First-principles data

- IrAsTe (space group Pmn2_1), neutral vacant arsenic site (VAs), relative to the pure elements, supercell of 24 atoms: PET-OMat-S (machine-learned potential) formation energy 3.09 eV
- LuH2O2Cl (space group P21/m), neutral Lu vacancy, 24-atom cell, from the pure elements: r²SCAN+D3(BJ)-ATM (remark: doubtful: it includes the strain energy of another functional's geometry) formation energy 14.56 eV
- Nb14MoIn (space group P4/mmm), neutral hydrogen interstitial (H_i), relative to the pure elements, supercell of 32 atoms: DFT (PBEsol) formation energy -0.51 eV
- V2NiAu (space group P4/mmm), neutral vacant nickel site (Va_Ni), relative to the pure elements, supercell of 32 atoms: PET-OMat-S (machine-learned potential) formation energy 1.92 eV
- Sr3Cu4As4 (space group P-3m1), neutral vacant copper site (VCu) (3-fold site), relative to the pure elements, supercell of 33 atoms: HSE06 hybrid DFT (remark: doubtful: it includes the strain energy of another functional's geometry) formation energy 1.00 eV
- W2Ru5Ir (space group I4/mmm), neutral ruthenium on the tungsten site (RuW), relative to the pure elements, supercell of 32 atoms: DFT (PBEsol) formation energy 1.11 eV
- ordered Ba0.5Sr0.125Ca0.375 (space group P4/mmm), neutral strontium on the barium site (SrBa), relative to the pure elements, supercell of 32 atoms: r²SCAN+D3(BJ) formation energy -0.02 eV
- MgHf12Al3 (space group P4/mmm), neutral native hafnium interstitial (Hf_i), relative to the pure elements, supercell of 32 atoms: PET-MAD-S 1.6 (machine-learned potential) formation energy 4.83 eV
- La2Au3Zn4Ga (space group P-4m2), neutral vacant gold site (VAu) (4-fold site), relative to the pure elements, supercell of 30 atoms: r2SCAN meta-GGA formation energy 1.29 eV
- Sr2TiTaO6 (space group Fm-3m), neutral titanium on the tantalum site (TiTa), relative to the pure elements, supercell of 40 atoms: optB86b-vdW (remark: doubtful: it includes the strain energy of another functional's geometry) formation energy -1.38 eV
- NiSn2 (space group Fm-3m), neutral Ni vacancy, 24-atom cell, Ni-rich: DFT (PBEsol) formation energy 0.97 eV
- CeTe2 (space group P4/nmm), neutral Te vacancy (8-fold site), 24-atom cell, Ce-rich: DFT (PBEsol) formation energy -1.35 eV
- CaLa2Zn (space group P4/mmm), neutral La interstitial, 32-atom cell, from the pure elements: r²SCAN+D3(BJ) (remark: doubtful) formation energy 1.28 eV
- Zr4IrGa (space group I422), neutral zirconium on the iridium site (ZrIr), relative to the pure elements, supercell of 24 atoms: r2SCAN meta-GGA formation energy 2.72 eV
- Ca3Pt7Al2 (space group C2/m), neutral Ca vacancy (20-fold site), 36-atom cell, from the pure elements: OFR2 (remark: doubtful: it includes the strain energy of another functional's geometry) formation energy 2.51 eV
- MgNbGa2 (space group P4/mmm), neutral Nb vacancy, 32-atom cell, from the pure elements: HSE06 hybrid DFT (remark: doubtful: it includes the strain energy of another functional's geometry) formation energy -0.32 eV